Simulation summary

monoclinic InAuAs2 (space group C2/m, monoclinic) by DFT (PBEsol) -> density of states N(E) averaged over approximately EF ± 0.4 eV 0.245 states/eV per atom
orthorhombic Y2AuZn7 (space group C222, orthorhombic) by r2SCAN meta-GGA -> density of states N(E) averaged over approximately EF ± 0.4 eV 0.489 states/eV per atom
rhombohedral TaNb2WS8 (space group R3m, rhombohedral) by HSE06+D3(BJ) -> density of states N(E) averaged over approximately EF ± 0.4 eV 0.442 states/eV per atom
tetragonal Zr3ZnIn2 (space group P4/mmm, tetragonal), neutral H_i, calculated in a cell of 24 atoms by HSE06 hybrid DFT -> density of states N(E) averaged over approximately EF ± 0.4 eV 0.527 states/eV per atom
Ti2AlC MAX phase (space group P63/mmc), Si substituting for Ti, 1 in 16 by r2SCAN+D3(BJ)-ATM -> density of states N(E) averaged over approximately EF ± 0.4 eV 0.369 states/eV per atom
tetragonal Zr2PdNi3In2 (space group P-4m2, tetragonal), neutral V_Ni (site 3 of 3), calculated in a cell of 32 atoms by DFT (PBEsol) -> density of states N(E) averaged over approximately EF ± 0.4 eV 0.700 states/eV per atom
monoclinic Cu4In (space group C2/c, monoclinic), Sn_In, 1 in every 6 substituted by r2SCAN meta-GGA -> density of states N(E) averaged over approximately EF ± 0.4 eV 0.283 states/eV per atom
cubic Ti4Co7Ge6 (space group Im-3m, cubic) by DFT-LDA -> density of states N(E) averaged over approximately EF ± 0.4 eV 0.779 states/eV per atom